Q: What does PBE give for TbMnHg3 (#221)?
A: The enthalpy of formation is -0.15 eV/atom.

Task: estimate the PBE+D3(BJ) result for TiMoSe2Te2 (Pm) (at 1 GPa).
Answer: longest center-to-vertex distance in the Te coordination polyhedron 2.768 Å and relative volume change -2.190 %